First-principles data

Task: estimate the DFT (PBEsol) result for Mo2SiGe3 (010) (Cm) (thickness t = 8.2 Å).
Answer: WF 4.76 eV

Q: What does DFT (r2SCAN) give for a silver substitutional on zinc in Mg5Zn (Pmmm) (1 in every 12 substituted)?
A: The density of states N(E) averaged over approximately E_F ± 0.4 eV is 0.364 states/eV per atom.

Task: estimate the hybrid DFT (HSE06) result for the (110) surface of Ag4CuAl3 (P2/m) (4.9 Å film).
Answer: theoretical bandgap 0.00 eV

Task: estimate the DFT (LDA) result for Zr2MoCu (110) (P4/mmm) (thickness t = 4.7 Å) (remark: doubtful: it includes the strain energy of another functional's geometry).
Answer: surface energy per unit area 1.92 J/m2

Q: What does PET-MAD-S 1.6 (machine-learned potential) give for TiMo2RuN4 (P-3m1)?
A: The mean atomic volume is 9.8 Å3/atom.

Q: What does DFT (PBEsol) give for CuCd2AlS4 (I-4) (remark: doubtful)?
A: The average high-frequency dielectric constant is 6.872 and the n_avg (long-wavelength limit, mean over directions) is 2.621.

Q: What does hybrid DFT (HSE06) give for F substituting for O (4-fold site) in Ti3O4 (I4/mmm) (1 in 20)?
A: The substitutional energy is 0.48 eV.

Task: estimate the hybrid DFT (HSE06) result for In3Al2Sb5 (100) (I-4m2) (thickness t = 9.0 Å).
Answer: surface energy per unit area 0.48 J/m2

Task: estimate the DFT (r2SCAN) result for a neutral S vacancy (3-fold site) in K2TiS3 (C2/c) (24-atom cell).
Answer: average outward relaxation of the first-neighbor shell around the defect 0.431 Å and largest host-atom relaxation distance 1.310 Å

Task: estimate the rVV10 result for Re2SSe3 (P-1).
Answer: bulk elastic modulus 54 GPa

Task: estimate the hybrid DFT (HSE06) result for Rh8Ni (110) (I4/mmm) (thickness t = 16.9 Å).
Answer: theoretical bandgap 0.00 eV

Q: What does DFT (PBEsol) give for ZrGa2 (010) (Cmmm) (thickness t = 19.2 Å)?
A: The surface energy per unit area is 1.38 J/m2.

Q: What does r2SCAN+rVV10 give for a germanium substitutional on aluminum in MnIr3Al2 (P-3m1) (1 in every 12 substituted) (remark: doubtful)?
A: The total spin moment m_s of the cell is 26.04 μB.

Q: What does DFT (PBEsol) give for FePt3Ni4 (010) (Immm) (thickness t = 9.4 Å) (remark: doubtful)?
A: The degree of spin polarisation around E_F is -47.50 %.

Task: estimate the DFT (PBEsol) result for Ba2CuZn (Amm2).
Answer: formation energy -0.05 eV per atom

Task: estimate the DFT (PBEsol) result for Nb5Ge3 (Fmmm).
Answer: density of states N(E) averaged over approximately E_F ± 0.4 eV 0.442 states/eV per atom